Calculated properties

When a (10-10)-oriented surface of hexagonal SiTi2 (#194) (11.4 Å thick film) is calculated with PBEsol, the WF is 4.14 eV.
We ran r²SCAN on cubic AgTe8V4 (#216) and found that its a-axis lattice constant is 11.15 angstrom, its density ρ is 6.392 g/cm³, its average nearest-neighbor distance ⟨d_NN⟩ is 2.686 angstrom and its min. internuclear distance is 2.677 angstrom.
We ran rVV10 on a freestanding sheet of monoclinic PtSSe (#8) (number of layers: 1) (remark: doubtful) and found that its IP is 6.50 eV.
We ran HSE06 on monoclinic Pb8Sc3Zr5 (#8) (remark: doubtful: it includes the strain energy of another functional's geometry) and found that its ΔH_mix relative to ScPb (Pnma) and ZrPb (Pnma) is -4.999 meV atom⁻¹.
When a neutral Sn vacancy (site 1 of 3) in Sn3Ge13 (Cm) (48-atom cell, Sn-rich) is calculated with LDA (remark: doubtful: it includes the strain energy of another functional's geometry), the ΔE_f is 0.74 eV.
When hafnium at the zirconium position (Hf_Zr) in tetragonal AlPd9Zr2 (#123) (1 of 4 replaced) is calculated with r²SCAN, the substitutional energy is -0.13 eV.
When a (010)-oriented surface of monoclinic AlGePSr2 (#11) (8.5 Å thick film) is calculated with HISS, the electron affinity χ is 2.35 eV.
When orthorhombic Fe2Ir (#63) is calculated with PBEsol (remark: not the ground state; doubtful), the incompressibility is 212 GPa.
When MnSnSe4 (P2/m) is calculated with TASK, the D(E) averaged from about 0.2 eV below to about 0.2 eV above E_F is 0.151 states/eV per atom, the spin polarization near the Fermi level is 87.61 % and the maximum atom-resolved spin moment is 3.771 μB.
We ran PBEsol on orthorhombic ordered Mg0.5Cd0.5S0.5Se0.5 (#26) and found that its G_H is 15.79 GPa, its isotropic Young's modulus in the Voigt–Reuss–Hill (VRH) scheme is 43.23 GPa, its Poisson's ratio from the Hill-averaged bulk and shear moduli is 0.369, its polycrystalline longitudinal sound velocity is 4.324 km s⁻¹, its shear sound speed (polycrystalline) is 1.972 km s⁻¹ and its Debye characteristic temperature from elastic data is 225.4 K.
When orthorhombic MoNbSi2V (#65) is calculated with HISS, the D(E) averaged from about 0.4 eV below to about 0.4 eV above E_F is 0.381 states/eV per atom and the ΔH_mix relative to Nb2MoSi2 (P4/mbm) and V2MoSi2 (P4/mbm) is 21.33 meV atom⁻¹.
We ran r2SCAN+D4 on triclinic AlSr3Zn3 (#2) and found that its D(E) averaged from about 0.4 eV below to about 0.4 eV above E_F is 0.652 states/eV per atom.
We ran PBEsol on the (11-20) surface of YAgOSe (R-3m) (5.9 Å film) (remark: doubtful: the cells may differ in a second way, such as a distortion that only some of them made, so their differences needn't come from the stated change) and found that its calculated VBM–CBM gap is 1.35 eV.
When Hf substituting for V in VZn7 (Fm-3m) (1 in 4) is calculated with r2SCAN+rVV10, the substitutional energy is -0.07 eV.
We ran r2SCAN+rVV10 on a (110)-oriented surface of tetragonal BeN2OSr3 (#123) (13.2 Å thick film) and found that its calculated VBM–CBM gap is 1.24 eV.
We ran PBEsol on a neutral Mo vacancy (site 2 of 2) in TaWMo2C4 (P3m1) (32-atom cell, from the pure elements) and found that its ΔE_f is 6.12 eV.
When selenium at the arsenic position (Se_As) (next to 2 Al and 2 B) in orthorhombic Al2As3B (#44) (1 of 27 replaced) is calculated with r²SCAN, the a-axis lattice constant is 3.824 angstrom, the cell parameter along the b axis is 11.41 angstrom, the c lattice constant is 5.433 angstrom, the average nearest-neighbor distance at the 4-coordinate dopant site is 2.553 angstrom and the atomic volume change ΔΩ/Ω_0 is 0.695 %.
When a neutral hafnium monovacancy (V_Hf) (next to 12 Fe, 3 Hf and 1 Ta) in trigonal Fe8Hf2TaZr (#156) (relative to the pure elements, supercell of 36 atoms) is calculated with PBEsol, the ΔE_f is 3.16 eV.
When orthorhombic AgCo7Cu2 (#38) is calculated with r²SCAN, the E_f is 0.16 eV per atom.
We ran PBEsol on monoclinic ordered In0.6Al0.4P (#8) and found that its E_f is -0.35 eV per atom.
We ran PBEsol on a (11-20)-oriented surface of trigonal AsBaO6Sb (#149) (5.1 Å thick film) and found that its IP is 7.17 eV.
We ran r²SCAN on rhombohedral C2NOZr4 (#166) and found that its D(E) averaged from about 0.4 eV below to about 0.4 eV above E_F is 0.288 states/eV per atom.
We ran PET-MAD-S 1.6 (machine-learned potential) on Sr5CaZn6 (Cmmm) and found that its V/N is 28.4 A^3/atom.
When tetragonal Au2CaMg4 (#136) is calculated with PBEsol, the V/N is 21.7 A^3/atom.
We ran PET-OMAD-S (machine-learned potential) on Sc8P4SeS3 (Fmm2) and found that its G_H is 62.63 GPa, its isotropic Young's modulus in the Voigt–Reuss–Hill (VRH) scheme is 155.3 GPa, its max. Γ phonon freq. (computed cell) is 374.5 cm-1, its ΔH_mix relative to Sc2PSe (Pmmn) and Sc2PS (Pmmn) is 3.356 meV atom⁻¹, its Poisson's ratio from the Hill-averaged bulk and shear moduli is 0.240 and its polycrystalline longitudinal sound velocity is 6.926 km s⁻¹.
When a neutral Ni interstitial in Ca2Pd3NiAs4 (P-4m2) (30-atom cell, from the pure elements) is calculated with PBEsol, the ΔE_f is 0.89 eV.
When a (10-10)-oriented surface of hexagonal AgSc6Te2 (#189) (20.2 Å thick film) is calculated with HSE06, the WF is 3.62 eV.
When the (001) surface of RbNaZnS2 (C2/c) (10.6 Å film) is calculated with HISS+SOC, the IP is 5.40 eV.
We ran PBEsol on a neutral Pt vacancy in Mg4YPt2 (P42/mnm) (28-atom cell) and found that its D(E) averaged from about 0.4 eV below to about 0.4 eV above E_F is 0.549 states/eV per atom.
When orthorhombic LaPd4Pt (#65) is calculated with SG4, the incompressibility is 160 GPa.
We ran PBEsol on a (10-10) thin film of Al3RhSc3Sn2 (approximately 12 Å thick, indexed in the ordered unit cell, with Er on the outermost Sc sites) and found that its average nearest-neighbor distance ⟨d_NN⟩ is 2.688 angstrom, its vertical distance between the top and bottom atoms is 10.95 angstrom and its nearest-neighbour distance from a substitution site to the rest of the slab is 2.835 angstrom.
We ran r²SCAN on a (001)-oriented surface of orthorhombic NO2Zr6 (#58) (14.6 Å thick film) and found that its calculated VBM–CBM gap is 0.00 eV.